Calculated properties

AsHg₂K₂Sb (P-6m2, No. 187) by PBEsol => formation energy -0.35 eV/atom